Computed values

Ba2RhAg (space group R3m); r2SCAN+rVV10; bare intraband plasma frequency ħω_p: 1.78 eV; minimum Drude plasma frequency over polarization directions: 1.52 eV; lowest plasmon energy: 8.09 eV; solar absorptance at zero transmittance: 52 %; visible light transmittance of a 10 nm film: 35 %; width of the photon-energy range with hyperbolic dispersion: 0.00 eV